1. PdTe4Y5 (space group No. 87): r2SCAN+rVV10 calculated electronic band gap Eg with SOC included 0.00 eV